| compound | symmetry | functional | average volume per atom [Å^3/atom] |
|---|---|---|---|
| YPt2Ni | P4/mmm | PET-OMat-S (machine-learned potential) | 16.6 |